Computed values

PET-OMat-S (machine-learned potential) gives Zr₄AlN₃ (space group P6₃/mmc, no. 194) a formation enthalpy of -1.48 eV per atom.

PET-OMat-S (machine-learned potential) gives Pt3PdGeSi3 (space group Pm) a formation enthalpy of -0.58 eV per atom.

PET-OMAD-S (machine-learned potential) predicts that LaMg₃Si₂ (space group P6/mmm, no. 191) has a formation enthalpy of -0.18 eV per atom.

GGA-PBEsol gives lithium niobate (space group P4/mbm, no. 127) (remark: doubtful: it includes the strain energy of another functional's geometry) a formation enthalpy of -2.54 eV per atom. Experimentally, LiNbO3 (hexagonal, R3c) has a formation enthalpy of -1365.2 kJ/mol, or -2.8299 eV/atom (298 K).

PET-OMat-S (machine-learned potential) predicts that CoAgCu₂ (space group Pmm2, no. 25) has a formation enthalpy of 0.27 eV per atom.

MACE-MPA-0 (machine-learned potential) predicts that ScTaV₂Re₂ (space group Imm2, no. 44) has a formation enthalpy of -0.20 eV per atom.

GGA-PBEsol gives Tl₃RuF₆ (space group Fm3̄m, no. 225) (remark: doubtful: it includes the strain energy of another functional's geometry) a formation enthalpy of -1.62 eV per atom.

GGA-PBEsol gives AlBNP (space group Cm, no. 8) a formation enthalpy of -0.41 eV per atom.

r²SCAN predicts that TiTaNi₂Si₄ (space group P2/m, no. 10) (remark: doubtful: it includes the strain energy of another functional's geometry) has a formation enthalpy of -0.40 eV per atom.

GGA-PBE predicts that Mg₂CdCu₃O₆ (space group P3m1, no. 156) has a formation enthalpy of -1.22 eV per atom.

TPSS predicts that AgSb₂AlSe₅ (space group P3m1, no. 156) (remark: doubtful: it includes the strain energy of another functional's geometry) has a formation enthalpy of -0.34 eV per atom.

GGA-PBEsol predicts that TiTaW₂Mo₄ (space group R3̄m, no. 166) has a formation enthalpy of -0.14 eV per atom.

GGA-PBEsol predicts that NbTaCSi (space group R3m, no. 160) has a formation enthalpy of -0.48 eV per atom.

GGA-PBEsol gives tetragonal PbTiO3 (space group P4mm) a formation enthalpy of -2.42 eV per atom. Experimentally, PbTiO3 (P4mm) has a formation enthalpy of -286.5 kcal/mol (distorted CaTiO3 type, 298 K).

GGA-PBEsol gives LiAgTa₂O₆ (space group R3, no. 146) a formation enthalpy of -2.40 eV per atom.

GGA-PBEsol predicts that ordered Hf₀.₅Zr₀.₅O₂ (space group P2₁/c, no. 14) has a formation enthalpy of -3.49 eV per atom.

GGA-PBEsol gives AgCu (space group P3m1) a formation enthalpy of 0.10 eV per atom.

PET-OMAD-S (machine-learned potential) gives Ta₃As₅ (space group P4/mmm, no. 123) a formation enthalpy of -0.06 eV per atom.

PBE+U predicts that SrFeTaO₅ (space group C2/c, no. 15) has a formation enthalpy of -2.93 eV per atom.

MACE-MPA-0+D3(BJ) (machine-learned potential) gives Y₂Sc₄InN₇ (space group I4mm, no. 107) a formation enthalpy of -1.67 eV per atom.

PET-OMAD-S (machine-learned potential) predicts that ordered Ta₀.₅Nb₀.₅N (space group P6̄m2, no. 187) has a formation enthalpy of -1.32 eV per atom.

SevenNet-0 (machine-learned potential) predicts that Nb4BCS2 (space group P-3m1) has a formation enthalpy of -0.86 eV per atom.

GGA-PBE predicts that ReSTe (space group Pm) (remark: doubtful: it includes the strain energy of another functional's geometry) has a formation enthalpy of -0.13 eV per atom.

GGA-PBEsol predicts that ordered Ta₀.₅Nb₀.₅C (space group Pmma, no. 51) has a formation enthalpy of -0.56 eV per atom.

r²SCAN gives Mg2Ge2N3Cl3 (space group R3) a formation enthalpy of -0.79 eV per atom.

GGA-PBEsol predicts that GdIr₃ (space group R3̄m, no. 166) has a formation enthalpy of -0.55 eV per atom.

GGA-PBE gives YVCoAu (space group Amm2, no. 38) a formation enthalpy of -0.05 eV per atom.

GGA-PBE predicts that Ga5Al3As2Sb6 (space group Pm) (remark: doubtful: it includes the strain energy of another functional's geometry) has a formation enthalpy of -0.18 eV per atom.

r²SCAN gives TaRu2Al (space group P4/mmm) (remark: doubtful: it includes the strain energy of another functional's geometry) a formation enthalpy of -0.74 eV per atom.

MACE-MPA-0 (machine-learned potential) predicts that antiperovskite La₃InN (space group Pm3̄m, no. 221) has a formation enthalpy of -0.90 eV per atom.

SevenNet-l3i5 (machine-learned potential) gives SrC₂N₂S₂ (space group C2/c, no. 15) a formation enthalpy of -0.52 eV per atom.

revPBE predicts that WMnO4 (space group Cmmm) (remark: doubtful: it includes the strain energy of another functional's geometry) has a formation enthalpy of -1.72 eV per atom. Experimentally, WMnO4 (monoclinic, P2/c) has a formation enthalpy of -1305 kJ/mol (298 K).